At the r2SCAN level, RhTmB4 (Pbam) shows a Re ε_r at 633 nm wavelength of 9.8 and a dielectric loss factor ε″ at 633 nm wavelength of 13.